4H-silicon carbide [P63mc], pair made of O on the C site and O on the C site (O_C–O_C), energetically preferred configuration in each charge state | r²SCAN (remark: not checked against measurements) | algebraically smallest eigenvalue of Pij, the elastic dipole tensor, in the 0 charge state (positive if the crystal expands) -6.7 eV | P2 (q = 0), elastic dipole tensor eigenvalue with P1 ≤ P2 ≤ P3 (positive for expansion) 4.9 eV | highest principal component of the elastic dipole tensor, P_max (charge state 0, positive for expansion of the host) 16.0 eV
2H-aluminum nitride, pair made of an Al-site vacancy and Be on the Al site (V_Al–Be_Al), minimum-energy geometry along the jump path | GGA-PBEsol (remark: the pair may not be bound; a rival form or path lies close; not checked against measurements) | minimum eigenvalue of the elastic dipole tensor P(q = -4), electron chemical potential at the VBM (positive for a defect that expands the host) -23.9 eV | middle eigenvalue of the elastic dipole tensor, charge state -4, EF at the valence band maximum (positive for lattice expansion) 21.0 eV | largest principal value of the elastic dipole tensor in charge state -4 with the Fermi level at the VBM (positive for lattice expansion) 21.8 eV
monoclinic HfO2 [P21/c], Ca on Hf's site, in its lowest form at each charge | DD-r2SCAN (remark: not checked against measurements) | minimum eigenvalue of the elastic dipole tensor P(q = -2), electron chemical potential at the VBM (positive for a defect that expands the host) 8.1 eV | middle eigenvalue of the elastic dipole tensor, charge state -2, EF at the valence band maximum (positive for lattice expansion) 10.1 eV | largest principal value of the elastic dipole tensor in charge state -2 with the Fermi level at the VBM (positive for lattice expansion) 19.0 eV
alpha-alumina, pair made of an interstitial H atom and an interstitial H atom (H_i–H_i), energetically preferred configuration in each charge state | r²SCAN (remark: not checked against measurements) | minimum eigenvalue of the elastic dipole tensor P(q = +2), electron chemical potential at the VBM (positive for a defect that expands the host) 4.0 eV | middle eigenvalue of the elastic dipole tensor, charge state +2, EF at the valence band maximum (positive for lattice expansion) 6.4 eV | largest principal value of the elastic dipole tensor in charge state +2 with the Fermi level at the VBM (positive for lattice expansion) 28.3 eV
silicon-I, pair made of an interstitial C atom and substitutional In (C_i–In_Si), energetically preferred configuration in each charge state | r²SCAN | minimum eigenvalue of the elastic dipole tensor P(q = -1), electron chemical potential at the VBM (positive for a defect that expands the host) -1.1 eV | middle eigenvalue of the elastic dipole tensor, charge state -1, EF at the valence band maximum (positive for lattice expansion) 11.2 eV | largest principal value of the elastic dipole tensor in charge state -1 with the Fermi level at the VBM (positive for lattice expansion) 22.6 eV
beta-silicon nitride, pair made of a Si-on-N antisite defect and B on the Si site (Si_N–B_Si), energetically preferred configuration in each charge state | r²SCAN (remark: not checked against measurements) | minimum eigenvalue of the elastic dipole tensor P(q = +2), electron chemical potential at the VBM (positive for a defect that expands the host) -10.4 eV | middle eigenvalue of the elastic dipole tensor, charge state +2, EF at the valence band maximum (positive for lattice expansion) 7.3 eV | largest principal value of the elastic dipole tensor in charge state +2 with the Fermi level at the VBM (positive for lattice expansion) 24.6 eV
IGZO [P2/m], pair made of an interstitial F atom and an interstitial F atom (F_i–F_i), chemically ordered cations, lowest-energy relaxed structure in each charge state | r²SCAN (remark: not checked against measurements) | algebraically smallest eigenvalue of Pij, the elastic dipole tensor, in the 0 charge state (positive if the crystal expands) 14.2 eV | P2 (q = 0), elastic dipole tensor eigenvalue with P1 ≤ P2 ≤ P3 (positive for expansion) 19.9 eV | highest principal component of the elastic dipole tensor, P_max (charge state 0, positive for expansion of the host) 28.0 eV
HZO [Pc], interstitial Al atom (Al_i), ordered phase of the alloy, lowest-energy point on the hopping path | r²SCAN (remark: a rival form or path lies close; not checked against measurements) | minimum eigenvalue of the elastic dipole tensor P(q = +3), electron chemical potential at the VBM (positive for a defect that expands the host) 11.2 eV | middle eigenvalue of the elastic dipole tensor, charge state +3, EF at the valence band maximum (positive for lattice expansion) 17.0 eV | largest principal value of the elastic dipole tensor in charge state +3 with the Fermi level at the VBM (positive for lattice expansion) 38.5 eV